r²SCAN gives F on O's site in amorphous Ga-Zn oxide (Ga:Zn = 5:1) (at an O site originally bonded to Ga at 1.84 Å, Ga at 1.86 Å, Zn at 2.03 Å) (remark: a learned potential made the glass; not checked against measurements; one site in one model; it settled at another place or with other bonds) a Fermi level, counted upwards from the conduction band minimum, at which the ion takes two electrons and parts into a neutral O vacancy and a distant ion (charge +1) of 0.09 eV.
harmonic transition-state theory on RPBE//rev-vdW-DF2 predicts that the reaction CHCOH* → CCOH* + H* on Al/Ru-terminated RuAl(110) has a log10 of the forward rate constant in s⁻¹ (200 °C) of 6.1, a log10 of the forward rate constant in s⁻¹ (300 °C) of 7.5, a log10 of the forward rate constant in s⁻¹ (400 °C) of 8.5, a log10 of the backward rate constant in s⁻¹ (300 °C, per site at unit coverages) of 7.0 and a log10 of the reaction probability per collision from the gas (300 °C) of 0.0.
r²SCAN+rVV10 predicts that Sr/Nb-codoped HfO$_{2}$ in the antipolar Pbca phase, 6.25 cation% Sr and 12.5 cation% Nb (stress-free, Hf$_{26}$Nb$_{4}$Sr$_{2}$O$_{64}$ SQS supercell, one configuration) (remark: not checked against measurements) has a shortest edge of the pseudocubic cell of 5.008 Å, a middle edge of the pseudocubic cell of 5.069 Å and a longest edge of the pseudocubic cell of 5.238 Å.
LDA predicts that (B, Lu) co-doped layered hexagonal AlN with 16.7% B and 16.7% Lu on the cation sites, layers held flat (stress-free, Al$_{32}$B$_{8}$Lu$_{8}$N$_{48}$ SQS supercell, one configuration) (remark: not checked against measurements) has a lattice constant a of 3.271 Å and a lattice constant c of 4.470 Å.
HSE06 predicts that a C atom (bonded to 1 C at 1.56 Å and 3 Si at 1.91 to 1.94 Å; 1.7 Å from the defect's centre; 6.3 Å into the 4H-SiC from the interface at the Si face (0001) of 4H-SiC) at a Si vacancy (charge +1; spin moment 1 μB; 5.8 Å into the 4H-SiC from the interface at the Si face (0001) of 4H-SiC) in a stack of SiO$_{2}$ on the (0001) and (000-1) surfaces of 4H-SiC (remark: one small model of the interface; atoms move off their sites) has an intrinsic-atomic-orbital (IAO) charge of C (ground state) of -0.76 e.
TASK predicts that interstitial hydrogen near the Si(001)/SiO$_{2}$ interface (model 2) (7.0 Å into the Si from interface 2, bonded to 2 Si at charge +1, bonded to 1 Si at charge -1) (remark: one site in one model; a metastable level in HSE06; the same calculation in HSE06 missed its lab check) has a transition level above valence band of Si (+1/0) of 0.62 eV.
GGA-PBEsol gives gold impurity at the CSL Σ3 (112)[1$\bar{1}$0] symmetric tilt boundary in face-centred cubic copper (Γ = 1/0.63 atoms/nm²) (remark: only its sign in r2SCAN was checked against measurements) a Rice-Wang change in the work of separation per solute atom (negative if embrittling) (solute at its most stable site on either fracture surface) of -0.35 eV.
r²SCAN-D4//ωB97X-D3(BJ) gives the gas-phase protolysis of the scandium complex Sc(N(CH$_{3}$)$_{2}$)3 by N$_{2}$H$_{4}$ to give Sc(N(CH$_{3}$)$_{2}$)2(NH$_{2}$NH) + HN(CH$_{3}$)$_{2}$ (remark: the same calculation in ωB97M-V missed its lab check on transition metals' reaction enthalpies) a reaction enthalpy at 298 K of -50.6 kJ/mol.
r²SCAN predicts that an In atom (bonded to 4 O; 3.21 Å from the defect) at an O vacancy (charge 0; the missing O was bonded to 2 In and 1 Ga; nearest metals In at 1.6 Å, Ga at 1.6 Å, In at 2.3 Å, In at 3.2 Å and Ga at 3.5 Å) in amorphous indium gallium oxide with an atomic In:Ga ratio of 3:1 (remark: not checked against measurements; a learned potential made the glass; with the core hole its sign may differ) has an initial-state In 1s binding-energy shift (relative to its element's mean in the defect-free film) of 0.23 eV and an initial-state In 1s binding-energy shift (relative to the same atom without the defect) of -0.02 eV.
BEEF-vdW on rev-vdW-DF2 geometries gives an ordered monolayer of the phosphonic acid C6H6F9O3P (R-PO(OH)2 → RPO3H* + H*, R = 1H,1H,2H,2H-perfluorohexyl, H* on a surface anion) on bare monoclinic ZrO2(-111) (2.25 molecules per nm², 1 per cell) (remark: not checked against measurements; protons moved, so the layer isn't quite the equation's product) a reaction energy per molecule (from the uncoated surface and the gas, negative if favourable) of -3.27 eV.
HSE06 gives strontium incorporated on the lithium sublattice (Sr$_{\mathrm{Li}}$) in rhombohedral LiNbO$_{3}$ (space group R3c, No. 161) (remark: this method missed its lab check on levels) an emission width at 300 K (hole capture at charge 0) of 0.43 eV.
DD-PBE0 on HSE06 geometries predicts that the nitrogen-vacancy pair (N$_{\mathrm{O}}$–V$_{\mathrm{In}}$) in bixbyite In$_{2}$O$_{3}$ (space group Ia$\bar{3}$, No. 206) (charge +1, spin 1/2, on the In site with 6 O at a mean 2.19 Å, about C1 symmetry, nucleus: In with 6 O at 2.11 to 2.39 Å, 3.55 Å from the atom with the most spin) (remark: this charge is never the stable one; the isotropic part lacks core polarization) has an isotropic ¹¹⁵In hyperfine coupling a of 15.2 MHz and an axial ¹¹⁵In hyperfine coupling b (A∥ = a + 2b) of 1.50 MHz.